[perturbation theory (r2SCAN)] LuZnGaO4 (No. 160): high-frequency dielectric constant used as input to AMSET = 3.9
[phonons alone in r2SCAN, at 300 K] Pr2Ni3Ge5 (No. 72): electron λ_mfp (300 K, r2SCAN) = 8.4 nm